{"compound": "gaseous SiCpF", "system": "name: (cyclopentadienyl)fluorosilicon", "method": "binary-encounter-Bethe (BEB) theory on G0W0 levels//ωB97X-D3(BJ)", "remark": "not checked against measurements", "electron-impact total ionization cross section (TICS) at 10 eV [Å²]": 0.270, "electron-impact total ionization cross section (TICS) at 12 eV [Å²]": 1.26, "electron-impact total ionization cross section (TICS) at 15 eV [Å²]": 2.85, "electron-impact total ionization cross section (TICS) at 20 eV [Å²]": 6.17, "electron-impact total ionization cross section (TICS) at 30 eV [Å²]": 11.1, "electron-impact total ionization cross section (TICS) at 50 eV [Å²]": 15.2}
{"compound": "gaseous FeCl(CO)3", "system": "name: tricarbonylchloroiron", "method": "binary-encounter-Bethe (BEB) theory on Hartree-Fock orbitals with an ωB97M-V threshold", "remark": "not checked against measurements; a ground state's spin is unsure", "electron-impact total ionization cross section (TICS) at 10 eV [Å²]": 0.0850}
{"compound": "gaseous SnMeI2", "system": "name: diiodo(methyl)tin", "method": "binary-encounter-Bethe (BEB) theory on G0W0 levels//ωB97X-D3(BJ)", "remark": "not checked against measurements", "electron-impact total ionization cross section (TICS) at 10 eV [Å²]": 0.461, "electron-impact total ionization cross section (TICS) at 12 eV [Å²]": 2.61, "electron-impact total ionization cross section (TICS) at 15 eV [Å²]": 6.06, "electron-impact total ionization cross section (TICS) at 20 eV [Å²]": 10.9, "electron-impact total ionization cross section (TICS) at 30 eV [Å²]": 16.3, "electron-impact total ionization cross section (TICS) at 50 eV [Å²]": 19.0}
{"compound": "gaseous Rh(CO)3(NO)", "system": "name: tricarbonyl(nitrosyl)rhodium", "method": "binary-encounter-Bethe (BEB) theory on G0W0 levels//ωB97X-D3(BJ)", "remark": "not checked against measurements", "electron-impact total ionization cross section (TICS) at 10 eV [Å²]": 0.365, "electron-impact total ionization cross section (TICS) at 12 eV [Å²]": 1.24, "electron-impact total ionization cross section (TICS) at 15 eV [Å²]": 2.55, "electron-impact total ionization cross section (TICS) at 20 eV [Å²]": 5.55, "electron-impact total ionization cross section (TICS) at 30 eV [Å²]": 11.0, "electron-impact total ionization cross section (TICS) at 50 eV [Å²]": 16.0}
{"compound": "gaseous GaMe2(OSiMe3)", "system": "name: dimethyl(trimethylsiloxo)gallium", "method": "binary-encounter-Bethe (BEB) theory on G0W0 levels//ωB97X-D3(BJ)", "remark": "not checked against measurements", "electron-impact total ionization cross section (TICS) at 10 eV [Å²]": 0.0192, "electron-impact total ionization cross section (TICS) at 12 eV [Å²]": 0.674, "electron-impact total ionization cross section (TICS) at 15 eV [Å²]": 3.02, "electron-impact total ionization cross section (TICS) at 20 eV [Å²]": 8.75, "electron-impact total ionization cross section (TICS) at 30 eV [Å²]": 16.6, "electron-impact total ionization cross section (TICS) at 50 eV [Å²]": 23.0}
{"compound": "gaseous ZrCl3(acac)", "system": "name: (acetylacetonato)trichlorozirconium", "method": "binary-encounter-Bethe (BEB) theory on G0W0 levels//ωB97X-D3(BJ)", "remark": "not checked against measurements", "electron-impact total ionization cross section (TICS) at 10 eV [Å²]": 0.00361, "electron-impact total ionization cross section (TICS) at 12 eV [Å²]": 0.718, "electron-impact total ionization cross section (TICS) at 15 eV [Å²]": 4.17, "electron-impact total ionization cross section (TICS) at 20 eV [Å²]": 10.8, "electron-impact total ionization cross section (TICS) at 30 eV [Å²]": 20.2, "electron-impact total ionization cross section (TICS) at 50 eV [Å²]": 27.9}
{"compound": "gaseous RuF(CO)", "system": "name: carbonylfluororuthenium", "method": "binary-encounter-Bethe (BEB) theory on G0W0 levels//ωB97X-D3(BJ)", "remark": "not checked against measurements", "electron-impact total ionization cross section (TICS) at 10 eV [Å²]": 0.0784, "electron-impact total ionization cross section (TICS) at 12 eV [Å²]": 0.482, "electron-impact total ionization cross section (TICS) at 15 eV [Å²]": 1.50, "electron-impact total ionization cross section (TICS) at 20 eV [Å²]": 3.44, "electron-impact total ionization cross section (TICS) at 30 eV [Å²]": 6.37, "electron-impact total ionization cross section (TICS) at 50 eV [Å²]": 8.99}
{"compound": "gaseous 1,3,5-C6H3F3", "system": "name: 1,3,5-trifluorobenzene", "method": "binary-encounter-Bethe (BEB) theory on G0W0 levels//ωB97X-D3(BJ)", "remark": "not checked against measurements", "electron-impact total ionization cross section (TICS) at 10 eV [Å²]": 0.0339, "electron-impact total ionization cross section (TICS) at 12 eV [Å²]": 0.506, "electron-impact total ionization cross section (TICS) at 15 eV [Å²]": 1.38, "electron-impact total ionization cross section (TICS) at 20 eV [Å²]": 3.69, "electron-impact total ionization cross section (TICS) at 30 eV [Å²]": 8.24, "electron-impact total ionization cross section (TICS) at 50 eV [Å²]": 12.8}
{"compound": "gaseous NI2", "system": "name: nitrogen diiodide", "method": "binary-encounter-Bethe (BEB) theory on Hartree-Fock orbitals with an ωB97M-V threshold", "remark": "not checked against measurements; its ionization threshold is unsure", "electron-impact total ionization cross section (TICS) at 10 eV [Å²]": 0.108, "electron-impact total ionization cross section (TICS) at 12 eV [Å²]": 1.23, "electron-impact total ionization cross section (TICS) at 15 eV [Å²]": 3.22}
{"compound": "gaseous MgMe(OH)", "system": "name: hydroxo(methyl)magnesium", "method": "binary-encounter-Bethe (BEB) theory on G0W0 levels//ωB97X-D3(BJ)", "remark": "not checked against measurements", "electron-impact total ionization cross section (TICS) at 10 eV [Å²]": 0.0339, "electron-impact total ionization cross section (TICS) at 12 eV [Å²]": 0.553, "electron-impact total ionization cross section (TICS) at 15 eV [Å²]": 1.70, "electron-impact total ionization cross section (TICS) at 20 eV [Å²]": 3.69, "electron-impact total ionization cross section (TICS) at 30 eV [Å²]": 6.24, "electron-impact total ionization cross section (TICS) at 50 eV [Å²]": 8.13}
{"compound": "gaseous FeCpCl(CO)", "system": "name: carbonylchloro(cyclopentadienyl)iron", "method": "binary-encounter-Bethe (BEB) theory on G0W0 levels//ωB97X-D3(BJ)", "remark": "not checked against measurements; a ground state's spin is unsure", "electron-impact total ionization cross section (TICS) at 10 eV [Å²]": 0.279, "electron-impact total ionization cross section (TICS) at 12 eV [Å²]": 1.35, "electron-impact total ionization cross section (TICS) at 15 eV [Å²]": 3.34, "electron-impact total ionization cross section (TICS) at 20 eV [Å²]": 7.37, "electron-impact total ionization cross section (TICS) at 30 eV [Å²]": 13.8, "electron-impact total ionization cross section (TICS) at 50 eV [Å²]": 19.6}
{"compound": "gaseous TiCl3(NH3)", "system": "name: amminetrichlorotitanium", "method": "binary-encounter-Bethe (BEB) theory on G0W0 levels//ωB97X-D3(BJ)", "remark": "not checked against measurements", "electron-impact total ionization cross section (TICS) at 10 eV [Å²]": 0.0920, "electron-impact total ionization cross section (TICS) at 12 eV [Å²]": 0.421, "electron-impact total ionization cross section (TICS) at 15 eV [Å²]": 3.07, "electron-impact total ionization cross section (TICS) at 20 eV [Å²]": 7.15, "electron-impact total ionization cross section (TICS) at 30 eV [Å²]": 12.6, "electron-impact total ionization cross section (TICS) at 50 eV [Å²]": 16.7}
{"compound": "gaseous SnCl2I", "system": "name: dichloroiodotin", "method": "binary-encounter-Bethe (BEB) theory on G0W0 levels//ωB97X-D3(BJ)", "remark": "not checked against measurements", "electron-impact total ionization cross section (TICS) at 10 eV [Å²]": 0.0758, "electron-impact total ionization cross section (TICS) at 12 eV [Å²]": 0.890, "electron-impact total ionization cross section (TICS) at 15 eV [Å²]": 3.71, "electron-impact total ionization cross section (TICS) at 20 eV [Å²]": 7.94, "electron-impact total ionization cross section (TICS) at 30 eV [Å²]": 13.0, "electron-impact total ionization cross section (TICS) at 50 eV [Å²]": 16.1}
{"compound": "gaseous Mg(OH)(dmap)", "system": "name: (1-dimethylamino-2-propoxo)(hydroxo)magnesium", "method": "binary-encounter-Bethe (BEB) theory on Hartree-Fock orbitals with an ωB97M-V threshold", "remark": "not checked against measurements", "electron-impact total ionization cross section (TICS) at 10 eV [Å²]": 0.163, "electron-impact total ionization cross section (TICS) at 12 eV [Å²]": 0.605, "electron-impact total ionization cross section (TICS) at 15 eV [Å²]": 2.11, "electron-impact total ionization cross section (TICS) at 20 eV [Å²]": 6.13, "electron-impact total ionization cross section (TICS) at 30 eV [Å²]": 12.7, "electron-impact total ionization cross section (TICS) at 50 eV [Å²]": 18.5}
{"compound": "gaseous Sb(NHMe)3", "system": "name: tris(methylamido)antimony", "method": "binary-encounter-Bethe (BEB) theory on Hartree-Fock orbitals with an ωB97M-V threshold", "remark": "not checked against measurements", "electron-impact total ionization cross section (TICS) at 10 eV [Å²]": 0.499, "electron-impact total ionization cross section (TICS) at 12 eV [Å²]": 1.45, "electron-impact total ionization cross section (TICS) at 15 eV [Å²]": 3.31, "electron-impact total ionization cross section (TICS) at 20 eV [Å²]": 7.48, "electron-impact total ionization cross section (TICS) at 30 eV [Å²]": 13.7, "electron-impact total ionization cross section (TICS) at 50 eV [Å²]": 18.8}
{"compound": "gaseous SeS", "system": "name: selenium monosulfide", "method": "binary-encounter-Bethe (BEB) theory on G0W0 levels//ωB97X-D3(BJ)", "remark": "not checked against measurements", "electron-impact total ionization cross section (TICS) at 10 eV [Å²]": 0.153, "electron-impact total ionization cross section (TICS) at 12 eV [Å²]": 0.719, "electron-impact total ionization cross section (TICS) at 15 eV [Å²]": 2.15, "electron-impact total ionization cross section (TICS) at 20 eV [Å²]": 4.19, "electron-impact total ionization cross section (TICS) at 30 eV [Å²]": 6.65, "electron-impact total ionization cross section (TICS) at 50 eV [Å²]": 8.11}